DFT results

With r2SCAN, we obtain for orthorhombic Ba2 Na1 O1 (Cmme, No. 67) a mass per unit volume of 2.87 g/cc, an energy relative to the most stable decomposition products of -34 meV atom⁻¹, a cohesive energy (E_coh) of 3.42 eV/atom and a DOS(EF) of 0.50 per eV per atom. With r2SCAN with spin-orbit coupling, we obtain for trigonal Ba3 C1 N2 O2 (P-3m1, No. 164) an Eg (r2SCAN+SOC) of 2.79 eV. Calculations on orthorhombic rubidium molybdenyl iodate (Pna21, No. 33) with r2SCAN yield a net magnetization of 0.00 μB/atom. Calculations on KTi3TaO9 (Pmn21) with r2SCAN yield an atomic volume of 12.9 Å³ per atom. Calculations on trigonal B2 C1 Nb6 (P-31m, No. 162) with r2SCAN yield a mass per unit volume of 7.43 g/cc, an energy relative to the most stable decomposition products of 217 meV atom⁻¹, a cohesive energy (E_coh) of 6.89 eV/atom and a DOS(EF) of 0.65 per eV per atom. With r2SCAN, we obtain for rhombohedral O13 Th5 Y2 (R3m, No. 160) a net magnetization of 0.00 μB/atom. With r2SCAN, we obtain for NaCu2Se2 (P42/m) a mass per unit volume of 4.63 g/cc, an energy relative to the most stable decomposition products of 36 meV atom⁻¹, a cohesive energy (E_coh) of 3.31 eV/atom and a DOS(EF) of 0.29 per eV per atom. Calculations on tetragonal actinium oxychloride (P4/nmm, No. 129) with PBEsol yield an E_form of -3.23 eV/atom.